{"compound": "gas-phase dissociation SbH2(vinyl) → SbH(vinyl) + H", "method": "r2SCAN-D4//ωB97X-D3(BJ)", "remark": "not checked against measurements", "bond dissociation energy at 0 K [eV]": 2.61}
{"compound": "gas-phase dissociation TaCl5(NCMe) → TaCl4(NCMe) + Cl", "system": "NCMe: acetonitrile", "method": "r2SCAN-D4//ωB97X-D3(BJ)", "remark": "not checked against measurements", "bond dissociation energy at 0 K [eV]": 3.72}
{"compound": "the gas-phase dissociation WCl5(OMe2) → WCl4(OMe2) + Cl", "method": "PBE0-D3(BJ)//ωB97X-D3(BJ)", "remark": "not checked against measurements", "bond dissociation energy at 0 K [eV]": 2.77}
{"compound": "gas-phase dissociation InMe3(CO) → InMe3 + CO", "method": "ωB97M-V//ωB97X-D3(BJ)", "remark": "not checked against measurements", "bond dissociation energy at 0 K [eV]": 0.17}